gas-phase ion-pair formation e⁻ + Ru(C2Me2)(CO)3 → Ru(C2Me2)(CO)2⁻ + CO⁺ + e⁻, C2Me2: 2-butyne / PBE0-D3(BJ)//ωB97X-D3(BJ) (remark: not checked against measurements) / minimum energy thermochemically required for the reaction at 0 K: 14.25 eV
gas-phase dissociative ionization e⁻ + Ir(OMe)3 → Ir(OMe)2 + OCH3⁺ (rearranged) + 2 e⁻ / r2SCAN-D4//ωB97X-D3(BJ) (remark: not checked against measurements; a ground state's spin is unsure) / minimum energy thermochemically required for the reaction at 0 K: 10.25 eV
dissociative (e,2e) reaction of gas-phase HfF4(NH3) leading to neutral HfF3(NH3) and the F⁺ ion / r2SCAN-D4//ωB97X-D3(BJ) (remark: not checked against measurements) / minimum energy thermochemically required for the reaction at 0 K: 24.52 eV
the gas-phase dissociative ionization e⁻ + C4F10 → n-C3F7 + CF3⁺ + 2 e⁻, parent molecule: decafluorobutane / r2SCAN-D4//ωB97X-D3(BJ) / minimum energy thermochemically required for the reaction at 0 K: 12.64 eV
gas-phase dissociative ionization e⁻ + InMeCl2 → InMeCl⁺ + Cl + 2 e⁻ / CCSD(T)//ωB97X-D3(BJ) (remark: not checked against measurements) / minimum energy thermochemically required for the reaction at 0 K: 10.89 eV
the gas-phase dissociative electron attachment e⁻ + ZrCl4(OH2) → ZrCl3(OH2)⁻ + Cl / ωB97M-V//ωB97X-D3(BJ) (remark: not checked against measurements; a ground state's spin is unsure) / minimum energy thermochemically required for the reaction at 0 K: 3.61 eV
NO2⁺ + H + 2e⁻ channel in electron ionization of gaseous HONO, parent molecule: nitrous acid / r2SCAN-D4//ωB97X-D3(BJ) / minimum energy thermochemically required for the reaction at 0 K: 12.61 eV
dissociative (e,2e) reaction of gas-phase YCl3 leading to neutral YCl2 and the Cl⁺ ion / r2SCAN-D4//ωB97X-D3(BJ) (remark: not checked against measurements) / minimum energy thermochemically required for the reaction at 0 K: 18.35 eV
gas-phase electron-impact dissociative ionization e + GeCl3(NCO) → GeCl3⁺ + NCO + 2e / B2GP-PLYP-D3(BJ)//ωB97X-D3(BJ) (remark: not checked against measurements) / minimum energy thermochemically required for the reaction at 0 K: 12.50 eV
dissociative (e,2e) reaction of gas-phase ClF3 leading to neutral ClF2 and the F⁺ ion / PBE0-D3(BJ)//ωB97X-D3(BJ) (remark: not checked against measurements) / minimum energy thermochemically required for the reaction at 0 K: 19.32 eV
I atom elimination from TaCl4I upon gas-phase electron capture to leave the TaCl4⁻ anion / CCSD(T)//ωB97X-D3(BJ) (remark: not checked against measurements; includes a large, rough spin-orbit shift; a ground state's spin is unsure) / minimum energy thermochemically required for the reaction at 0 K: 0.29 eV
dissociative electron attachment to gas-phase Se(OH)2 forming OH⁻ and Se(OH) / B2GP-PLYP-D3(BJ)//ωB97X-D3(BJ) (remark: not checked against measurements) / minimum energy thermochemically required for the reaction at 0 K: 1.07 eV
gas-phase dissociative electron attachment e⁻ + MoO2(OEt) → MoO2 + OEt⁻ / r2SCAN-D4//ωB97X-D3(BJ) (remark: not checked against measurements) / minimum energy thermochemically required for the reaction at 0 K: 2.87 eV
CH2FCF2⁺ + F + 2e⁻ channel in electron ionization of gaseous CH2FCF3, parent molecule: 1,1,1,2-tetrafluoroethane / B2GP-PLYP-D3(BJ)//ωB97X-D3(BJ) (remark: this method's mean absolute error is over its lab check's limit) / minimum energy thermochemically required for the reaction at 0 K: 13.59 eV
gas-phase ion-pair formation e⁻ + MgCp(NCO) → MgCp⁺ + NCO⁻ + e⁻ / B2GP-PLYP-D3(BJ)//ωB97X-D3(BJ) (remark: not checked against measurements) / minimum energy thermochemically required for the reaction at 0 K: 7.95 eV
the gas-phase dissociative ionization e⁻ + SiMe2I → SiMe2⁺ + I + 2 e⁻ / B2GP-PLYP-D3(BJ)//ωB97X-D3(BJ) (remark: not checked against measurements) / minimum energy thermochemically required for the reaction at 0 K: 10.06 eV
TaF5⁻ formation through loss of neutral AsH3 in DEA to gaseous TaF5(AsH3) / ωB97M-V//ωB97X-D3(BJ) (remark: not checked against measurements) / minimum energy thermochemically required for the reaction at 0 K: -0.75 eV
gas-phase dissociative ionization e⁻ + GaH2(NHtBu) → GaH2⁺ + NHtBu + 2 e⁻ / B2GP-PLYP-D3(BJ)//ωB97X-D3(BJ) (remark: not checked against measurements) / minimum energy thermochemically required for the reaction at 0 K: 10.75 eV
I⁻ + MoCl2⁺ ion-pair channel of gas-phase MoCl2I under electron impact / r2SCAN-D4//ωB97X-D3(BJ) (remark: not checked against measurements) / minimum energy thermochemically required for the reaction at 0 K: 8.24 eV
gas-phase dissociative electron attachment e⁻ + Ta(NtBu)F3 → TaF3⁻ + NtBu / PBE0-D3(BJ)//ωB97X-D3(BJ) (remark: not checked against measurements) / minimum energy thermochemically required for the reaction at 0 K: 5.12 eV
gas-phase dissociative ionization e⁻ + LaH(NHMe)2 → La(NHMe)2⁺ (rearranged) + H + 2 e⁻ / CCSD(T)//ωB97X-D3(BJ) (remark: not checked against measurements) / minimum energy thermochemically required for the reaction at 0 K: 7.54 eV
gas-phase dissociative ionization e⁻ + TiCp2Me2 → TiCpMe2⁺ + Cp + 2 e⁻ / r2SCAN-D4//ωB97X-D3(BJ) (remark: not checked against measurements) / minimum energy thermochemically required for the reaction at 0 K: 9.64 eV
dissociative (e,2e) reaction of gas-phase ReO2H leading to neutral Re(O)H and the O⁺ ion / B2GP-PLYP-D3(BJ)//ωB97X-D3(BJ) (remark: not checked against measurements; a ground state's spin is unsure) / minimum energy thermochemically required for the reaction at 0 K: 20.55 eV
the gas-phase dissociative ionization e⁻ + SeBr(NH2) → SeBr + NH2⁺ + 2 e⁻ / r2SCAN-D4//ωB97X-D3(BJ) (remark: not checked against measurements) / minimum energy thermochemically required for the reaction at 0 K: 13.50 eV
gas-phase ion-pair formation e⁻ + cod → C8H11⁺ (SMILES [CH]1/C=C\CC/C=C\C1) + H⁻ + e⁻, parent molecule: 1,5-cyclooctadiene / ωB97M-V//ωB97X-D3(BJ) (remark: not checked against measurements) / minimum energy thermochemically required for the reaction at 0 K: 9.59 eV
fragmentation of a free Re(NH2) molecule into Re⁺ + NH2⁻ by inelastic electron scattering / CCSD(T)//ωB97X-D3(BJ) (remark: not checked against measurements) / minimum energy thermochemically required for the reaction at 0 K: 9.48 eV
dissociative (e,2e) reaction of gas-phase HfClBr2 leading to neutral HfBr2 and the Cl⁺ ion / B2GP-PLYP-D3(BJ)//ωB97X-D3(BJ) (remark: not checked against measurements) / minimum energy thermochemically required for the reaction at 0 K: 18.09 eV
dissociative (e,2e) reaction of gas-phase NiOCl leading to neutral NiO and the Cl⁺ ion / B2GP-PLYP-D3(BJ)//ωB97X-D3(BJ) (remark: not checked against measurements; spin-contaminated) / minimum energy thermochemically required for the reaction at 0 K: 16.66 eV
gas-phase dissociative ionization e⁻ + AlMe2Br → AlMeBr + CH3⁺ + 2 e⁻ / ωB97M-V//ωB97X-D3(BJ) (remark: not checked against measurements) / minimum energy thermochemically required for the reaction at 0 K: 13.34 eV
dissociative (e,2e) reaction of gas-phase GeBrI3 leading to neutral GeI3 and the Br⁺ ion / PBE0-D3(BJ)//ωB97X-D3(BJ) (remark: not checked against measurements) / minimum energy thermochemically required for the reaction at 0 K: 14.64 eV
gas-phase dissociative electron attachment e⁻ + SbH2(NMe2) → SbH(NMe2)⁻ + H / r2SCAN-D4//ωB97X-D3(BJ) (remark: not checked against measurements) / minimum energy thermochemically required for the reaction at 0 K: 1.49 eV
the gas-phase dissociative ionization e⁻ + WFCl2 → WFCl + Cl⁺ + 2 e⁻ / ωB97M-V//ωB97X-D3(BJ) (remark: not checked against measurements; includes a large, rough spin-orbit shift; a ground state's spin is unsure) / minimum energy thermochemically required for the reaction at 0 K: 17.06 eV